r²SCAN+U gives MgZnNiTi3O9 (P3) a formation energy per atom of -2.80 eV per atom.

r²SCAN gives hexagonal Ba₃Al₂Ge₃ (P6̄2m, No. 189) a formation energy per atom of -0.57 eV per atom.

r²SCAN gives cubic Ti₂Mn (Fd3̄m, No. 227) a formation energy per atom of -0.06 eV per atom.

rev-vdW-DF2 predicts that TlSrI3 (Cmcm) has a formation energy per atom of -1.30 eV per atom.

r²SCAN+rVV10 gives monoclinic NaAsS₂ (P2₁/c, No. 14) a formation energy per atom of -0.72 eV per atom.

r²SCAN predicts that Ti6Re5Sn (Immm) has a formation energy per atom of -0.44 eV per atom.

r²SCAN predicts that monoclinic Sr₂PdIn₃ (Cm, No. 8) has a formation energy per atom of -0.65 eV per atom.

r²SCAN+rVV10 predicts that Y4BSe3 (Cmmm) has a formation energy per atom of -1.72 eV per atom.

r²SCANh gives B20 RuGe (P213) a formation energy per atom of -0.36 eV per atom.

r²SCAN gives orthorhombic Pr₂NiSn₆ (Amm2, No. 38) a formation energy per atom of -0.55 eV per atom.

HSE06+D3 predicts that tetragonal bismuth oxybromide has a formation energy per atom of -1.17 eV per atom. As measured, BiOBr (P4/nmm) has a formation enthalpy of -297 kJ/mol.

PBEsol gives Sr2ZnAl3 (Cm) a formation energy per atom of -0.26 eV per atom.

HSE06 gives trigonal Sr₃Ga₃Ge₂TaO₁₄ (P321, No. 150) a formation energy per atom of -2.46 eV per atom.

r²SCAN gives LaRh2Ge2 (I4/mmm) a formation energy per atom of -0.97 eV per atom.

r²SCAN0 gives M'-dysprosium tantalate a formation energy per atom of -3.63 eV per atom.

r²SCAN gives trigonal TiTa₂C₃ (P3̄m1, No. 164) a formation energy per atom of -0.82 eV per atom.

r²SCAN gives orthorhombic Sc₂HfO₅ (Pnma, No. 62) a formation energy per atom of -3.71 eV per atom.

r²SCAN+rVV10 gives monoclinic Cu₂TeSe₂ (C2/m, No. 12) a formation energy per atom of 0.03 eV per atom.

r²SCAN+U predicts that monoclinic AlV₂O₆ (P2₁, No. 4) has a formation energy per atom of -2.64 eV per atom.

r²SCAN gives trigonal Fe₅Si (P3̄m1, No. 164) a formation energy per atom of -0.16 eV per atom.

r²SCAN0 gives monoclinic CdAl₄O₇ (C2/c, No. 15) a formation energy per atom of -3.01 eV per atom.

r²SCAN predicts that cubic indium oxide has a formation energy per atom of -1.85 eV per atom. Experimentally, it has a formation enthalpy of -926 kJ/mol (bixbyite).

HSE06 predicts that ScInTe3 (Cmc21) has a formation energy per atom of -0.93 eV per atom.

r²SCAN+U predicts that LiNiC3O6 (P-31m) has a formation energy per atom of -1.44 eV per atom.